{"compound": "RbAu2PSe4", "space_group": "I222, orthorhombic", "system": "(010) surface plane, 16.0 Å film", "method": "DFT (LDA)", "electron affinity [eV]": 3.92}
{"compound": "WTeO6", "space_group": "R-3, rhombohedral", "method": "SCAN", "onset of strong absorption (10 per μm) [eV]": 3.183, "reflectance at 589 nm [%]": 19.42, "refractive index at 589 nm": 2.575, "extinction coefficient at 589 nm": 0.000, "refractive index at 193 nm": 1.267, "extinction coefficient at 193 nm": 1.230}
{"compound": "Zr3RhPd2Al3", "space_group": "P-62m, hexagonal", "system": "(10-10) surface plane, 6.2 Å film", "method": "DFT-PBEsol", "work function [eV]": 3.66}
{"compound": "HfMoGe", "space_group": "Pnma, orthorhombic", "system": "(100) surface plane, 13.9 Å film", "method": "DFT-HSE06", "density of states within about 0.2 eV of the Fermi level [states/eV per atom]": 0.396}
{"compound": "Ba2SnTe3", "space_group": "P-3m1, trigonal", "system": "(11-20) surface plane, 7.1 Å film", "method": "DFT (LDA)", "ionization potential [eV]": 3.59}
{"compound": "ScRu2CoGa4", "space_group": "R-3m, rhombohedral", "system": "(11-20) surface plane, 10.6 Å film", "method": "DFT-HSE06", "work function [eV]": 4.48}
{"compound": "La3Ni7Cu2", "space_group": "C2/m, monoclinic", "system": "Co_Ni (6-fold site), 1 in 21", "method": "MACE-MPA-0 (machine-learned potential)", "substitution energy [eV]": 0.46}
{"compound": "Mg2ZnSSe2", "space_group": "Cmc21, orthorhombic", "system": "(100) surface plane, 12.3 Å film", "method": "PET-OMat-S (machine-learned potential)", "surface energy [J/m2]": 0.43}
{"compound": "Co2RhPd12", "space_group": "C2/m, monoclinic", "method": "SevenNet-0 (machine-learned potential)", "volume [Å³/atom]": 14.9}
{"compound": "Na2MgSnSe4", "space_group": "I-4", "system": "(100) surface, 6.9 Å film", "method": "mTASK", "electron affinity [eV]": 2.98}
{"compound": "Hf4PdPtNi2Si4", "space_group": "Pm, monoclinic", "method": "DFT-r2SCAN", "electron effective mass [m_e]": 0.83}
{"compound": "La2Ag3CuAl4", "space_group": "P-4m2, tetragonal", "method": "DFT-r2SCAN", "density of states within about 0.4 eV of the Fermi level [states/eV per atom]": 0.578}
{"compound": "TbGa2", "space_group": "P6/mmm, hexagonal", "method": "PBEsol+U+SOC", "calculated band gap [eV]": 0.00}
{"compound": "HfTiGe4", "space_group": "C2/m, monoclinic", "system": "Ta_Ti, 1 in 6", "method": "DFT-HSE06", "density of states within about 0.4 eV of the Fermi level [states/eV per atom]": 0.374}
{"compound": "Sc2TiAs3", "space_group": "I4/mmm, tetragonal", "system": "(110) surface plane, 10.6 Å film", "method": "SevenNet-0 (machine-learned potential)", "surface energy [J/m2]": 0.48}
{"compound": "Ba3Au", "space_group": "R-3m, rhombohedral", "system": "(11-20) surface plane, 13.8 Å film", "method": "DFT-PBEsol", "surface energy [J/m2]": 0.44}
{"compound": "alpha-arsenic telluride", "method": "DFT-r2SCAN", "calculated widest gap near the Fermi level [eV]": 0.598, "calculated gap between filled and empty levels [eV]": 0.598, "experimental value": "band gap 1.0 eV (298 K)"}
{"compound": "Ti2TaSb", "space_group": "P42/mmc, tetragonal", "system": "Hf_Ta, 1 in 8", "method": "DFT-HSE06", "density of states within about 0.4 eV of the Fermi level [states/eV per atom]": 1.006}
{"compound": "CuAl2O4", "space_group": "Fd-3m", "system": "Re substituting for Al, 1 in 8", "method": "MACE-MPA-0 (machine-learned potential)", "substitution energy [eV]": 4.43}
{"compound": "MgO2", "space_group": "Pa-3", "system": "P substituting for Mg, 1 in 8", "method": "DFT-PBEsol", "remark": "doubtful: two programs disagree under PBEsol", "substitution energy [eV]": 4.37}
{"compound": "La2Y3PdPt", "space_group": "P-1, triclinic", "method": "DFT-PBEsol", "volume [Å³/atom]": 27.0}
{"compound": "Ba2In3Ga4Sn", "space_group": "P-4m2, tetragonal", "system": "neutral Ga_i, 30-atom cell, from the pure elements", "method": "DFT-HSE06", "remark": "doubtful: it includes the strain energy of another functional's geometry", "formation energy [eV]": 1.77}
{"compound": "MoCr", "space_group": "Fd-3m", "system": "(311) surface, 7.2 Å film", "method": "DFT-HSE06", "work function [eV]": 3.89}
{"compound": "tetragonal barium tungstate", "system": "Rb_Ba, 1 in 4", "method": "DFT (LDA)", "remark": "doubtful: it includes the strain energy of another functional's geometry", "substitution energy [eV]": 5.70}